Computed values

Compound	Symmetry	Theory	Result
AuSn6Se3S2	C2/m	r²SCAN+rVV10	width of the energy range where the principal components of Re ε differ in sign 0.00 eV; average imaginary part of the interband relative permittivity (800–2500 nm) 40
KNaMgH4	Cmcm	r²SCAN shifted to the HSE06 gap	direct absorption onset at α = 1 μm⁻¹ 4.70 eV; computed offset of the absorption onset above the band gap 0.25 eV; direct absorption onset at α = 10 μm⁻¹ 4.95 eV; direct absorption coefficient at 589 nm 0.00 per μm; η_max of an ideal 0.5 μm thick solar cell (direct transitions only) 0.0 %
CsRb3Cu2P2	Pm	r²SCAN+rVV10	mean atomic volume 29.3 Å3/atom
YSbO4	P-1	r2SCAN	bandgap (r2SCAN, SOC not included) 3.32 eV
CaCo(SO4)2	C2/m	r²SCAN+U	magnetization M 0.00 μB/atom
LaCeO2Se	P3m1	r2SCAN	computed min. direct gap 0.55 eV
Ba2LaMg9	R-3m	r2SCAN	Fermi-level density of states 0.81 per eV per atom
Mg4In3Sn2	P-1	r2SCAN	nearest-neighbour Mg–Sn distance 3.07 angstrom; nearest-neighbour Mg–In distance 3.12 angstrom
AgMgRhF6	P-31c	r2SCAN	bandgap (r2SCAN, SOC not included) 2.23 eV
Ce2Rh2Tl	P4/mbm	r2SCAN	principal EFG component V_zz at the Rh site 9.80 ×10²¹ V/m²; asymmetry parameter η of the Rh EFG tensor 0.88; principal EFG component V_zz at the Tl site 18.9 ×10²¹ V/m²; asymmetry parameter η of the Tl EFG tensor 0.00
CrSb2S6	C2/m	r²SCAN+rVV10	ρ × λ (worst axis) 948 ×10⁻¹⁶ Ω m²
Sr3Ni2Ga3	Cmcm	r2SCAN	3d-projected electron count per Ni site in the occupied bands 9.0; centre of gravity of the occupied Ni 3d states with respect to the Fermi energy -1.65 eV; 4s-projected electron count per Ga site in the occupied bands 1.5; centre of gravity of the occupied Ga 4s states with respect to the Fermi energy -6.08 eV; 4p-projected electron count per Ga site in the occupied bands 2.7; centre of gravity of the occupied Ga 4p states with respect to the Fermi energy -1.93 eV